Simulation summary

With r²SCAN+rVV10, we obtain for the reaction N-H* + V(NMe2)4 → N-V(NMe2)3* + HNMe2 (first ligand exchange) on (0001) surface of β-Si3N4 covered by 6.0 NH2 and 6.0 NH per nm² (1.50 nm² surface cell) (remark: this method missed its lab check on barriers) an activation energy with respect to the adsorbed reactant of 1.41 eV, an apparent barrier referenced to separated reactants of 0.76 eV and a reverse reaction barrier relative to the adsorbed product state of 0.20 eV.
Calculations on an ordered monolayer of the phosphonic acid C12H11O3P (R-PO(OH)2 → RPO3H* + ½ H2, R = biphenyl-4-yl) on clean Ir(111) single-crystal surface (packing density 3.93 molecules/nm², 2 per supercell) with BEEF-vdW on rev-vdW-DF2 geometries (remark: this kind of calculation missed its lab check; such changes were mostly too negative) yield a change in work function after coating (Δφ) of -1.98 eV.
Calculations on an O atom (bonded to 2 In and 1 Ga; 3.32 Å from the defect) at an O vacancy with one H 2.8 Å away (charge -1; as H on metal; the missing O was bonded to 1 In, 1 Ga and 2 Zn; the metals nearest to the vacant site are Ga at 1.5 Å, In at 1.8 Å, Zn at 2.7 Å, Zn at 2.9 Å and Zn at 3.0 Å) in amorphous In-Ga-Zn oxide (In:Ga:Zn = 3:1:2) with r2SCAN meta-GGA (remark: not checked against measurements; a learned potential made the glass; it may ionize in a larger cell; metals trap two of the electrons, and in HSE06 such forms are almost never as stable as charge +1; without the cell's charged background, about 0.2 eV higher per unit of positive charge; with the core hole its sign may differ) yield an initial-state O 1s core-level binding energy shift relative to the O average in the defect-free film of -0.15 eV and an O 1s binding energy shift without final-state effects, relative to the same atom in the absence of the defect of -0.34 eV.
With r2SCAN meta-GGA, we obtain for an O atom (bonded to 2 Ga and 1 Zn; 3.39 Å from the defect) at an O vacancy holding two H (charge 0; as two H on metals; the missing O was bonded to 3 Ga; nearest metals Ga at 1.7 Å, Ga at 1.9 Å, Ga at 2.3 Å, Ga at 3.3 Å and Ga at 3.4 Å) in amorphous Ga-Zn oxide (Ga:Zn = 5:1) (remark: not checked against measurements; a learned potential made the glass; with the core hole its sign may differ) an initial-state O 1s core-level binding energy shift relative to the O average in the defect-free film of 0.27 eV and an O 1s binding energy shift without final-state effects, relative to the same atom in the absence of the defect of 0.00 eV.